triclinic ordered KBiTe0.8S1.2 (P-1, triclinic) was studied in hybrid DFT (HSE06), where its calculated energy band gap equals 1.60 eV.
Within hybrid DFT (HSE06), rhombohedral In6MoO12 (R-3, rhombohedral) is found to have a calculated energy band gap of 3.67 eV.
Within r²SCAN+rVV10, rhombohedral Ag3ZnO4 (R-3m, rhombohedral) is found to have a ΔHf of -0.35 eV per atom.
Within r²SCAN+rVV10, triclinic Sr2Ca3V3O13 (P-1, triclinic) is found to have a ΔHf of -3.10 eV per atom.
In3GaTe4 (R3m) was studied in r²SCAN+rVV10, where its V/N equals 34.4 Å³/atom.
Within r²SCAN, for its lowest face, tetragonal Y3Pt5Se (I4/mmm, tetragonal) is found to have a surface energy γ of 0.35 J m-2 and a workfunction ϕ of 3.40 eV.
Within hybrid DFT (HSE06), BaPtO3 (P63/mmc) is found to have a calculated smallest direct gap of 3.77 eV.
A (201) slab of orthorhombic LaCeN3 (Cmcm, orthorhombic) was studied in DFT (r2SCAN), where its surface energy γ equals 0.98 J m-2.
Within DFT (r2SCAN), cubic NaCo12Ni8InGaB6 (F-43m, cubic) is found to have a shear modulus of 94 GPa and an E-modulus of 245 GPa.
In incorporated on the Sn sublattice (In_Sn) in monoclinic Sc2Sn3Br12 (P21/m, monoclinic) was studied in r²SCAN+rVV10, against HSE06's band edges, where its donor ionisation energy (EC − ED) equals 1.69 eV, its defect acceptor level above the valence band edge equals 1.67 eV and its min(ET − EV, EC − ET) for the deepest defect level equals 1.67 eV.
tetragonal TaNbSb (P4/nmm, tetragonal) was studied in DFT (r2SCAN), where its incompressibility equals 48 GPa.
rhombohedral ordered Sn0.25Ge0.75Te (R3m, rhombohedral) was studied in HSEsol, where its calculated smallest direct gap equals 0.18 eV, its ρ equals 6.28 g/cc and its E_compound − E_competing phases equals 32 meV atom⁻¹.
Within DFT (r2SCAN), a (001) slab of tetragonal RbLaIr4Si4 (P4/mmm, tetragonal) (alternate slab termination) is found to have a surface energy γ of 0.54 J m-2.
Within DFT (r2SCAN), a (131) slab of orthorhombic CaPd4Al (Cmmm, orthorhombic) is found to have a surface energy γ of 1.34 J m-2.
A (010) slab of orthorhombic NiAsSe (Pmn21, orthorhombic) (spin-unpolarized) was studied in r²SCAN+rVV10, where its surface energy γ equals 0.84 J m-2.
Within DFT (r2SCAN), Ba2FeTiO6 (I4/mmm) is found to have a shear modulus of 95 GPa and an E-modulus of 233 GPa.